Computed values

Formula, Symmetry, System, Method, Remark, Result
β-Si3N4, P63/m, "Cd on Si's site, charge -2, no free-carrier scattering, 1e20 defects/cm³", r²SCAN + T-matrix and Boltzmann transport, this method missed its lab check on dopants that give free carriers; the defect's scattering is probably a little low; this method makes the pure crystal's conductivity far too high, lattice thermal conductivity perpendicular to the c axis at 300 K 42.3 W m-1 K-1; lattice thermal conductivity along the c axis at 300 K 76.1 W m-1 K-1
rhombohedral ZnInGaO₄, #160, "Pt replacing Ga (PtGa), ordered model, charge -1, Pt relaxed off the site, no free-carrier scattering, 1e20 defects/cm³, averaged over directions", HSE06 (partly with r²SCAN force constants) + T-matrix and Boltzmann transport, "the same calculation in r2SCAN missed its lab check on dopants that give free carriers; the real, disordered material conducts heat much less well", lattice thermal conductivity κL at 300 K in the mass-only approximation for defect scattering 20.7 W m-1 K-1
InAs, -, "Al interstitial (Alᵢ), charge +3, no free-carrier scattering, 1e20 defects/cm³", PBEsol (partly with r²SCAN force constants) + T-matrix and Boltzmann transport, the same calculation in r2SCAN missed its lab check on dopants that give free carriers; the defect's scattering is probably a little low; the host's gap nearly or wholly closes in this functional, lattice thermal conductivity at 300 K with defect scattering from force-constant changes only (defect mass neglected) 11.9 W m-1 K-1
AlSb, -, "N replacing Sb (NSb), charge -1, 1 unpaired electron, no free-carrier scattering", PBEsol (partly with r²SCAN force constants) + T-matrix and Boltzmann transport, the same calculation in r2SCAN missed its lab check on dopants that give free carriers; the defect's scattering is probably a little low; leaves out scattering by the defect's spin or reorientation, lattice thermal conductivity at 300 K for a defect concentration of 1 × 10¹⁷ cm⁻³ 40.7 W m-1 K-1; phononic thermal conductivity at 300 K with 1 × 10¹⁸ defects per cubic centimeter 39.9 W m-1 K-1; phononic thermal conductivity at 300 K with 1 × 10¹⁹ defects per cubic centimetre 34.5 W m-1 K-1; phonon thermal conductivity at 300 K and a defect density of 1 × 10²⁰ cm⁻³ 18.9 W m-1 K-1; phononic thermal conductivity at 300 K with 1 × 10²¹ defects per cubic centimetre 6.84 W m-1 K-1
monoclinic ZrO2, P21/c, "vacancy on O's site, fourfold O site, neutral, averaged over directions", PBEsol (partly with r²SCAN force constants) + T-matrix and Boltzmann transport, the same calculation in r2SCAN missed its lab check; the host's anharmonic force constants fit less well than usual; a lower structure may have been missed; this charge state may not be the stable one, lattice thermal conductivity at 300 K for a defect concentration of 1 × 10¹⁷ cm⁻³ 10.7 W m-1 K-1; phononic thermal conductivity at 300 K with 1 × 10¹⁸ defects per cubic centimeter 10.7 W m-1 K-1; phononic thermal conductivity at 300 K with 1 × 10¹⁹ defects per cubic centimetre 10.7 W m-1 K-1; phonon thermal conductivity at 300 K and a defect density of 1 × 10²⁰ cm⁻³ 10.3 W m-1 K-1; phononic thermal conductivity at 300 K with 1 × 10²¹ defects per cubic centimetre 7.89 W m-1 K-1
ZnTe, -, "In replacing Zn (InZn), charge +1, no free-carrier scattering", r²SCAN + T-matrix and Boltzmann transport, this method missed its lab check on dopants that give free carriers; the defect's scattering is probably a little low; the change in the bonds probably reaches beyond the atoms calculated, lattice thermal conductivity at 300 K for a defect concentration of 1 × 10¹⁷ cm⁻³ 18.1 W m-1 K-1; phononic thermal conductivity at 300 K with 1 × 10¹⁸ defects per cubic centimeter 18.1 W m-1 K-1; phononic thermal conductivity at 300 K with 1 × 10¹⁹ defects per cubic centimetre 17.8 W m-1 K-1; phonon thermal conductivity at 300 K and a defect density of 1 × 10²⁰ cm⁻³ 15.9 W m-1 K-1; phononic thermal conductivity at 300 K with 1 × 10²¹ defects per cubic centimetre 9.18 W m-1 K-1
cubic BN, -, "Cl interstitial (Clᵢ), charge +1, no free-carrier scattering, 1e20 defects/cm³", PBEsol (partly with r²SCAN force constants) + T-matrix and Boltzmann transport, "the same calculation in r2SCAN missed its lab check on dopants that give free carriers; the defect's scattering is probably a little low; may not be converged in the phonon mesh; from a small supercell, whose images affect the defect strongly; rough, as an atom is too loosely held to be harmonic; rough, as its distortion may be an artifact of one k-point", lattice thermal conductivity at 300 K with defect scattering from force-constant changes only (defect mass neglected) 262 W m-1 K-1
cubic C, #227, "substitutional Ca impurity (CaC), charge +2, 2 unpaired electrons, no free-carrier scattering", HSE06 (partly with r²SCAN force constants) + T-matrix and Boltzmann transport, "the same calculation in r2SCAN missed its lab check on dopants that give free carriers; leaves out scattering by the defect's spin or reorientation; may not be converged in the phonon mesh; rough, as it's largely extrapolated to long waves; rough, as its spin state depends on the k-points", phononic thermal conductivity at 300 K with 1 × 10²¹ defects per cubic centimetre 121 W m-1 K-1
m-HfO₂, -, "Mg replacing Hf (MgHf), charge +1, 1 unpaired electron, no free-carrier scattering, 1e20 defects/cm³, axes a < b < c", r²SCAN + T-matrix and Boltzmann transport, "this method missed its lab check on dopants that give free carriers; the defect's scattering is probably a little low; leaves out scattering by the defect's spin or reorientation; the host's anharmonic force constants fit less well than usual; rough, as a distortion around the defect is nearly unstable", lattice contribution to the thermal conductivity parallel to a at 300 K 8.90 W m-1 K-1; lattice thermal conductivity along the b axis at 300 K 9.23 W m-1 K-1; κ_lat normal to the ab plane at 300 K 7.74 W m-1 K-1
3C-SiC, #216, "F replacing C (FC), charge +2, 1 unpaired electron, no free-carrier scattering, 1e20 defects/cm³", HSE06 (partly with r²SCAN force constants) + T-matrix and Boltzmann transport, "the same calculation in r2SCAN missed its lab check on dopants that give free carriers; leaves out scattering by the defect's spin or reorientation; may not be converged in the phonon mesh; from a small supercell, whose images affect the defect strongly; rough, as an atom is too loosely held to be harmonic", lattice thermal conductivity κL at 300 K in the mass-only approximation for defect scattering 520 W m-1 K-1
ZnO, -, "Mg interstitial (Mgᵢ), charge +2, no free-carrier scattering, 1e20 defects/cm³, averaged over directions", HSE06 (partly with r²SCAN force constants) + T-matrix and Boltzmann transport, "the same calculation in r2SCAN missed its lab check on dopants that give free carriers; the defect's scattering is probably a little low; rough, as an atom is too loosely held to be harmonic", lattice thermal conductivity at 300 K with defect scattering from force-constant changes only (defect mass neglected) 29.2 W m-1 K-1
tetragonal rutile SnO₂, -, "Mg replacing Sn (MgSn), charge -1, 1 unpaired electron, no free-carrier scattering, 1e20 defects/cm³", r²SCAN + T-matrix and Boltzmann transport, this method missed its lab check on dopants that give free carriers; the defect's scattering is probably a little low; leaves out scattering by the defect's spin or reorientation; the change in the bonds probably reaches beyond the atoms calculated; sensitive to a small gap between the defect's levels, lattice thermal conductivity perpendicular to the c axis at 300 K 29.1 W m-1 K-1; lattice thermal conductivity along the c axis at 300 K 39.3 W m-1 K-1